Within RPBE, Co diffusion along the coincidence interface of Cu(111) with β-Si3N4(0001) (matched at 9:1 surface cells, rotated by 0°, Si3N4 strained by -0.3% and -0.3%) (remark: the same calculation in r2SCAN missed its lab check; an idealized interface) is found to have an Ea along [-101], with any defect formation energy included of 1.99 eV, an Ea along [1-21], with any defect formation energy included of 1.99 eV, a change in diffusion activation energy from bulk to boundary (direction of lowest activation energy) of 0.14 eV and a Qgb,min − Q_bulk + E_seg of -0.20 eV.